Q: What does r2SCAN+rVV10 give for LuSbO4 (P4/nbm)?
A: The formation energy is -2.67 eV/atom.